Crystal & System & Theory & Remark & Log10 of the equilibrium fractional coverage by the intact molecule, ignoring reactions (250 °C) \\
\hline
amorphous SiO2 with 4.1 OH per nm² & bis(cyclopentadienyl)ruthenium adsorbed on a full inhibitor layer of bis(dimethylamino)dimethylsilane (bound by SiMe2(NMe2)2 + H* → SiC4H12N* + C2H7N; 2.1 per nm²), less one molecule per cell,, 1.45 nm² cell, gas at 10 Pa & transition-state theory on r²SCAN+rVV10 & not checked against measurements; one patch of a glass that a learned potential made; the reference layer relaxed to a lower form; the slab has a lower form; with estimated vibrations & -6.5 \\